Computed values

1. Nb2Si5Ta2W in No. 166: PBE calculated bandgap 0.00 eV
2. B6N5Sb in No. 38: r2SCAN+D3(BJ) N(E) within ~0.4 eV of EF 0.126 states/eV per atom
3. B2 ClRb: HSE06@PBE calculated bandgap 6.44 eV; vs measured: ClRb (Fm-3m): band gap = 8.3 eV
4. Co3FeMnNi3 in No. 99: PBEsol formation enthalpy -0.01 eV per atom